Simulation summary

compound & case & method & remark & length of the shortest tungsten–tungsten bond [Å] & longest W–W bond [Å] & W–C bond length to the adsorbate [Å] \\
\hline
bare W(110) & surface W atom (bonded to 10 W, and to C of the adsorbate; level with the adsorbate-free surface's top heavy atom) beside the adsorbed product of the step SiMe3* → SiMe2* + Me* (earlier: SiMe3(NMe2) dissociates at its bond to NMe2), coverage 0.88 per nm² & r2SCAN+rVV10 & the product may have lower forms & 2.67 & 3.20 & 2.25 \\